Formula	Symmetry	Case	Theory	Mean nearest-neighbour distance [Å]	Minimum first-shell distance around In [Å]	Maximum distance from In to its first-shell neighbors [Å]
ordered ScIn<sub>0.5</sub>Ga<sub>0.5</sub>O<sub>3</sub>	R3, No. 146	uniaxial strain ∥ [11-20]: -2.25%, transverse dimensions constant	GGA-PBE	2.018	2.123	2.298